Computed values

* Ba3InO [Pm-3m]: r2SCAN+rVV10 magnetization 0.053 T, spin polarization at EF -38 %